| formula | space group | case | method | result | experimental value |
|---|---|---|---|---|---|
| Ni2LaMgAs2 | P-3m1 | - | DFT (r2SCAN) | room-temperature resistivity 46.9 μΩ cm | - |
| ZnS | R3m | - | DFT (r2SCAN) | lowest zone-center optical phonon frequency (negative if imaginary) 57.64 1/cm | - |
| MnCo2Sn | Fm-3m | +1.5% uniaxial strain along [110] | DFT-PBEsol | net magnetic moment μ 1.25 μ_B/atom | unstrained MnCo2Sn (Fm-3m): saturation moment per atom 1.27 μB |
| SrBe2N2 | I4/mcm | on the lattice of BaBe2N2 | DFT (LDA) | calculated lowest direct band-gap energy E_dir 1.127 eV | - |
| PbCs2Se2O8 | R-3m | - | DFT-PBEsol | V/N 17.7 Å3/atom | - |
| Sr3SeTe2 | P-3m1 | - | DFT (LDA) | θD from the mean sound velocity 233.3 K | - |
| In3PdIrTi3 | P-6 | - | DFT-PBEsol | calculated bandgap 0.00 eV | - |
| Ga2Rh2Ge | P-3m1 | - | DFT-PBEsol | density of states N(E) averaged over approximately EF ± 0.2 eV 0.523 states/eV per atom; Hill-averaged shear modulus GH 48.09 GPa; Hill-averaged Young's modulus 131.0 GPa; C11 217.0 GPa; C12 118.9 GPa; C13 130.5 GPa | - |
| MgAg2GeS2Te2 | Fmm2 | - | BEEF-vdW | V/N 28.2 Å3/atom | - |
| ZnCs2F4 | I4/mmm | - | HSEsol+SOC | calculated bandgap 6.90 eV | - |
| Sn2SiGe2 | R3m | external pressure of 6 GPa | DFT (r2SCAN) | density of states N(E) averaged over approximately EF ± 0.2 eV 0.101 states/eV per atom | - |
| Os7Re | P-6m2 | - | WC | density of states N(E) averaged over approximately EF ± 0.4 eV 0.573 states/eV per atom | - |